CH₃CH(CH₃)NC(CH₃)NC(CH)CH₃ on Co/Si-terminated CoSi(100) by rev-vdW-DF2 → closest C(ads)–Si(surf) contact 1.87 Å, closest C(ads)–Co(surf) contact 2.02 Å, closest N(ads)–Si(surf) contact 1.96 Å, closest N(ads)–Co(surf) contact 1.97 Å, length of the longest C-C bond within the adsorbed species 1.53 Å, longest C–N bond in the adsorbed species 1.52 Å
adsorbed C₂H₄ on Si-terminated C54-TiSi₂(111) by rev-vdW-DF2 → closest C(ads)–Si(surf) contact 1.97 Å, closest C(ads)–Ti(surf) contact 2.41 Å, longest C–H bond in the adsorbed species 1.11 Å, intra-adsorbate C–C bond length 1.52 Å
HCO* on the Si-terminated hexagonal MoSi₂(101̄1) surface by rev-vdW-DF2 → closest C(ads)–Si(surf) contact 1.89 Å, closest C(ads)–Mo(surf) contact 2.34 Å, closest O(ads)–Si(surf) contact 1.78 Å, closest O(ads)–Mo(surf) contact 2.32 Å, intramolecular C–H bond length of the adsorbed species 1.10 Å, intramolecular C–O bond length of the adsorbed species 1.48 Å
EtCpH adsorbed on Co/Si-terminated CoSi2(110), EtCpH: 1-ethylcyclopentadiene by rev-vdW-DF2 → closest C(ads)–Si(surf) contact 1.95 Å, length of the longest C-C bond within the adsorbed species 1.58 Å
CH₃CH(CH₃)NCCH₂ on Ni/Si-terminated NiSi(111) by rev-vdW-DF2 → closest C(ads)–Si(surf) contact 1.90 Å, closest N(ads)–Si(surf) contact 1.82 Å, length of the longest C-C bond within the adsorbed species 1.53 Å, longest C–N bond in the adsorbed species 1.49 Å
adsorbed CH₂CC on Si-terminated NiSi₂(111) by rev-vdW-DF2 → closest C(ads)–Si(surf) contact 1.83 Å, length of the longest C-C bond within the adsorbed species 1.43 Å, intramolecular C–H bond length of the adsorbed species 1.10 Å
C₂H₅ adsorbate on Ru/Si-terminated RuSi(110) in the CsCl structure by rev-vdW-DF2 → closest C(ads)–Si(surf) contact 1.93 Å, intramolecular C–H bond length of the adsorbed species 1.10 Å, intra-adsorbate C–C bond length 1.53 Å
adsorbed CHCC on Si-terminated NbSi₂(101̄2) by rev-vdW-DF2 (remark: the surface itself rearranges) → closest C(ads)–Si(surf) contact 1.82 Å, closest C(ads)–Nb(surf) contact 2.26 Å, length of the longest C-C bond within the adsorbed species 1.39 Å, intramolecular C–H bond length of the adsorbed species 1.10 Å
SiCH2CHCH2 adsorbed on Si-terminated MnP-type RhSi(011) (axes b < a < c) by rev-vdW-DF2 → closest C(ads)–Si(surf) contact 2.01 Å, closest Si(ads)–Rh(surf) contact 2.45 Å, shortest Si(adsorbate)–Si(surface) bond length 2.53 Å, longest C–H bond in the adsorbed species 1.10 Å, length of the longest C-C bond within the adsorbed species 1.44 Å, intramolecular C–Si bond length of the adsorbed species 2.14 Å
adsorbed CH₂C on Si-terminated TaSi₂(101̄2) by rev-vdW-DF2 → closest C(ads)–Si(surf) contact 1.82 Å, closest C(ads)–Ta(surf) contact 2.21 Å, intra-adsorbate C–C bond length 1.41 Å, longest C–H bond in the adsorbed species 1.10 Å
CH₂NH on Si-terminated tetragonal WSi₂(112) by rev-vdW-DF2 → closest C(ads)–Si(surf) contact 1.93 Å, closest N(ads)–Si(surf) contact 1.75 Å, intramolecular C–H bond length of the adsorbed species 1.10 Å, intramolecular C–N bond length of the adsorbed species 1.47 Å, intramolecular N–H bond length of the adsorbed species 1.02 Å
CHC(ads) on IrSi(011) (b < a < c setting) with outermost Si layer by rev-vdW-DF2 → closest C(ads)–Si(surf) contact 1.80 Å, closest C(ads)–Ir(surf) contact 2.08 Å, intra-adsorbate C–C bond length 1.42 Å, intramolecular C–H bond length of the adsorbed species 1.09 Å